RPBE on rescaled r²SCAN geometries run on tetragonal AlTi (space group #123), isolated [110] wire in vacuum, 0.6 nm in diameter,, indices of the four-atom cell, 5 atoms per repeat, as Al3Ti2 finished: density of states at the Fermi level = 0.860 states/(eV atom)
transition-state theory on r²SCAN+rVV10 run on amorphous SiO2 surface with an OH density of 4.1 nm⁻², reaction O-[C4H12NSi]* + RuCp2 → O-Ru(C5H5)* + [C4H12NSi]C5H5 (RuCp2 = bis(cyclopentadienyl)ruthenium) at a full inhibitor layer of bis(dimethylamino)dimethylsilane (bound by SiMe2(NMe2)2 + H* → SiC4H12N* + C2H7N; 2.1 per nm²), less one molecule per cell,, 10 Pa gas pressure, 1.45 nm² cell (remark: not checked against measurements; a higher saddle may lie on the way; from a constrained structure, not a true saddle; one patch of a glass that a learned potential made; the reference layer relaxed to a lower form; the slab has a lower form; with estimated vibrations) finished: log10 of the net rate per site in s⁻¹ at 150 °C, ignoring competing reactions = -36.9, log10 of the net rate per site in s⁻¹ at 250 °C, ignoring competing reactions = -30.0, log10 of the net rate per site in s⁻¹ at 350 °C, ignoring competing reactions = -25.3
PBE0-D3(BJ)//ωB97X-D3(BJ) run on H atom elimination from SnH2(OH)2 upon gas-phase electron capture to leave the SnH(OH)2⁻ anion (remark: not checked against measurements) finished: 0 K thermochemical limit for the reaction = 0.67 eV
r²SCAN-D4//ωB97X-D3(BJ) run on gas-phase dissociative ionization e⁻ + WCpH2 → WCpH⁺ + H + 2 e⁻ (remark: not checked against measurements; a ground state's spin is unsure) finished: 0 K thermochemical limit for the reaction = 9.27 eV
HISS run on regular C-C bond with added 2 H near the interface of SiO2 on the polar faces of 4H-SiC (model 4), 1.1 Å inside 4H-SiC from interface 1, SiO2/4H-SiC on the (0001) Si face (remark: one site in one model; not checked against measurements) finished: energy released on binding 2 free H atoms at constant charge -1 = 4.66 eV, energy released on binding 2 free H atoms at constant charge -2 = 5.77 eV
a collision-limit estimate on PBE0-D3(BJ) run on the gas-phase reaction Al(CF3)3 → Al(CF3)2 + CF3 (remark: not checked against measurements) finished: log10 of the upper limit to the high-pressure-limit rate constant (s⁻¹) at 200 °C = -12.3, log10 of the upper limit to the high-pressure-limit rate constant (s⁻¹) at 300 °C = -6.7, log10 of the upper limit to the high-pressure-limit rate constant (s⁻¹) at 400 °C = -2.8
LAK on r²SCAN geometries run on non-crystalline In–Ga–Zn oxide with [In]:[Ga]:[Zn] = 1:1:2, Zn atom (with a share of the trapped electrons; neighbours O at 1.94 and 2.01 Å; nearest metal Zn at 2.50 Å; 3.21 Å from the defect) at an O vacancy holding one H (charge -1; as H on metal; the missing O was bonded to 1 Ga and 2 Zn; nearest metals Ga at 1.8 Å, Zn at 2.0 Å, Zn at 2.6 Å, Zn at 3.2 Å and Zn at 3.7 Å) (remark: such values missed their lab check; a learned potential made the glass; it may ionize in a larger cell; metals trap two of the electrons, and in HSE06 such forms are almost never as stable as charge +1; includes a lasting rearrangement of the glass) finished: C_Q(⁶⁷Zn) = 38.1 MHz, η (EFG) = 0.51
r²SCAN+rVV10 run on freestanding (110)-oriented film of rocksalt ZnO (Fm-3m, 10 cation layers thick), unpassivated (remark: not checked against measurements) finished: cation sublattice layer spacing L1–L2 (L1 at the surface, both faces averaged) = 1.289 Å, cation sublattice layer spacing L2–L3 (L1 at the surface, both faces averaged) = 1.638 Å, cation sublattice layer spacing L3–L4 (L1 at the surface, both faces averaged) = 1.447 Å, cation sublattice layer spacing L4–L5 (L1 at the surface, both faces averaged) = 1.539 Å, cation sublattice layer spacing L5–L6 (L1 at the surface, both faces averaged) = 1.479 Å
hybrid DFT (HSE06) run on an O vacancy in amorphous Ga2O3, 180-atom sample no. 6 (remark: a learned potential made the glass; not checked against measurements; corrected for the glass's own relaxation) finished: long-range migration barrier from the lowest-energy site, charge state +2 = 1.78 eV
hybrid DFT (HSE06) run on zinc-blende AlP (space group F-43m), La on Al's site (remark: this charge state isn't settled) finished: closest lanthanum–phosphorus distance, charge state +2 = 2.79 Å, displacement of La from the lattice site in charge state +2 = 1.01 Å, closest lanthanum–phosphorus distance, charge state +1 = 2.72 Å, displacement of La from the lattice site in charge state +1 = 0.79 Å, closest lanthanum–phosphorus distance, charge state 0 = 2.69 Å, displacement of La from the lattice site in charge state 0 = 0.72 Å
transition-state theory on rev-vdW-DF2//r²SCAN+rVV10 run on NH2/NH-terminated amorphous Si3N4 (4.3 NH2/nm², 4.3 NH/nm²), reaction C5H7O2* + H2O → Hacac + OH* at a full inhibitor layer of acetylacetone (enol) (bound by Hacac + NH2* → C5H7O2* + NH3; 3.4 per nm²), 10 Pa gas pressure, 1.16 nm² cell (remark: r2SCAN+rVV10 missed its lab check on layers' densities and losses; a higher saddle may lie on the way; its edge-sharing tetrahedra may be unusually reactive; one patch of a glass that a learned potential made; the slab has a lower form) finished: Arrhenius parameter E_a for the rate constant from the adsorbed state at 250 °C = 0.80 eV, log10 of the rate constant from the adsorbed state in s⁻¹ at 250 °C = 3.1, log10 of the reverse rate constant in s⁻¹ at 250 °C = -2.4, base-10 logarithm of the reactive sticking coefficient, 250 °C = -9.9
harmonic transition-state theory on r²SCAN+rVV10//rev-vdW-DF2 run on reaction NbH3Cp2* → NbH3(cyclo[CCHCHCHCH])(Cp)* + H* on Si-terminated NbSi2(10-12) (remark: the same calculation in rev-vdW-DF2 missed its lab check on barriers; the barrier may be far too high, as the path may not begin at the reactant's lowest pose) finished: log₁₀ of the forward rate constant k_f (s⁻¹) at 200 °C = 9.6, log₁₀ of the forward rate constant k_f (s⁻¹) at 300 °C = 10.2, log₁₀ of the forward rate constant k_f (s⁻¹) at 400 °C = 10.5, log10 of the reverse reaction rate per site in s⁻¹ at unit coverages and 300 °C = 1.3, log10 of the reactive sticking probability at 300 °C = 0.0